DFT results

crystal; case; theory; remark; result
monoclinic gallium oxide; vacancy–H complex (V_O–Hᵢ), charge +1, on the O site with 3 Ga at 1.84 to 1.94 Å, atom: O with 4 Ga at 1.92 to 2.08 Å, 2.5 Å from the defect; PBEsol ΔSCF on r2SCAN geometries; "such values missed their lab check; the H fills the vacancy"; "ΔEB(O 1s) relative to the same site in the perfect lattice 0.68 eV; O 1s binding energy minus its site-averaged value in the defect-free lattice 0.79 eV"
monoclinic (P21/c) Hf0.5Zr0.5O2 with Ga on 6.25% of the cation sites, Sc on 6.25% of the cation sites and compensating vacancies on 3.12% of the O sites; stress-free, one quasi-random Hf14Zr14Ga2Sc2O62 cell; r2SCAN+rVV10; -; "mean Bader charge on Ga atoms 2.00 e; mean Bader charge on Hf atoms 2.71 e; mean Bader charge on Zr atoms 2.68 e; mean Bader charge on Sc atoms 2.10 e; mean Bader charge on O atoms -1.35 e"
the gas-phase dissociative electron attachment e⁻ + InBr3(py) → InBr3⁻ + pyridine; py: pyridine; r2SCAN-D4//ωB97X-D3(BJ); not checked against measurements; reaction threshold energy from thermochemistry at 0 K -1.21 eV
amorphous In-Ga-Zn-O (In:Ga:Zn = 2:1:1); "In atom (neighbours O at 2.16, 2.17, 2.20, 2.21, 2.28 and 2.29 Å; nearest metal Zn at 3.09 Å; 4.8 Å from the defect) at an O vacancy (charge +1; the missing O was bonded to 1 Ga and 2 Zn; nearest metals Ga at 1.8 Å, Zn at 2.0 Å, Zn at 2.8 Å, Zn at 3.0 Å and Zn at 3.3 Å)"; LAK on r2SCAN geometries; "a learned potential made the glass; this form is never the stable one in HSE06"; "integrated s spin density within the atom's PAW sphere 0.001 electrons; p component of the local spin magnetization in the PAW sphere 0.001 electrons; local d spin magnetization in the PAW sphere 0.001 electrons"
amorphous Al₂O₃ with 7.2×10¹⁴ OH/cm²; "reaction O-H* + WCl5 → O-WCl4* + HCl at a full inhibitor layer of (dimethylamino)trimethylsilane (bound by SiMe3(NMe2) + H* → SiC3H9* + C2H7N; 2.7 per nm²), less one molecule per cell,, A = 1.11 nm², P = 10 Pa"; transition-state theory on rev-vdW-DF2//r2SCAN+rVV10; "not checked against measurements; an unconfirmed saddle; one patch of a glass that a learned potential made; the slab has a lower form; with estimated vibrations"; "Arrhenius activation energy of the surface reaction starting from the adsorbed state at 400 °C 0.14 eV; log10 of the first-order rate constant for reaction of the adsorbed species, in s⁻¹, at 400 °C 12.8; log10 of the reverse rate constant in s⁻¹ at 400 °C 9.4; log10 of the reaction probability at 400 °C 0.0"
Mo(110) (clean surface); "reaction MoO2Cl2 → MoO2Cl2* (between the inhibitors) at a full inhibitor layer of trimethoxy(propyl)silane (bound by Si(nPr)(OMe)3 → SiC5H13O2* + CH2O* + ½ H2; 2.0 per nm²), simulation cell cross-section 1.54 nm²"; rev-vdW-DF2//r2SCAN+rVV10; "not checked against measurements; the adsorbed precursor is ionized, so this holds only at about one per cell; the top may be a constrained point on the way into the layer"; barrier height measured from the adsorbed state 0.19 eV
(0001) face of wurtzite-structure ZnO after hydroxylation, carrying 5.6 OH bridges per nm²; "N atom (in C6H18N3Zr; bonded to 2 C and Zr, and to Zn of the surface; one of 2 alike) of the adsorbed product of the step O-H* + Zr(NMe2)4 → O-Zr(NMe2)3* + HNMe2, θ = 0.92 nm⁻²"; r2SCAN ΔSCF on r2SCAN+rVV10 geometries; "its lab check passed, but had no case like this; the slab has an unscreened polarization field; the slab's own field lowers the top's lines by roughly 0.2 eV against the substrate's; the product may have lower forms"; N 1s XPS peak position on a binding-energy scale zeroed at the adsorbate-free surface's vacuum level and calibrated with one measured line 400.89 eV
a-SiO₂ with OH:Si = 1:6 (Si₃₆O₇₅H₆ cell); one NH3 molecule, site of lowest insertion energy in one supercell, nearest atom of the unperturbed glass 2.4 Å from its center, tightest contact N–H 1.62 Å, thermal motion neglected; r2SCAN+rVV10; the glass is a bond-switching model; "7th highest harmonic frequency of the guest (host atoms fixed) 490 cm^-1; 8th highest harmonic frequency of the guest (host atoms fixed) 470 cm^-1; 9th highest harmonic frequency of the guest (host atoms fixed) 250 cm^-1; 10th highest harmonic frequency of the guest (host atoms fixed) 190 cm^-1; 11th highest harmonic frequency of the guest (host atoms fixed) 160 cm^-1; 12th highest harmonic frequency of the guest (host atoms fixed) 130 cm^-1"